{"compound": "Pd₂CoO₆", "space_group": "P3̄1m", "method": "HSE", "theoretical energy band gap of an isolated layer [eV]": 2.96}
{"compound": "Cu2Zn0.5Fe0.5GeS4", "space_group": "I-42m", "system": "random alloy", "method": "r²SCAN", "formation energy from the elements [eV per atom]": -0.52}
{"compound": "PdZnSr₂O₅", "space_group": "Cmc2₁", "system": "lithium dopant on a zinc site, in equilibrium with the competing phases the host would decompose into", "method": "r2SCAN with HSE06 band edges", "remark": "further charges may be stable", "formation energy for EF in the middle of the band gap [eV]": 1.11}
{"compound": "Y₄CS₂(110) slab", "space_group": "Cmmm", "system": "S termination above 2 Y", "method": "r²SCAN", "WF [eV]": 4.51}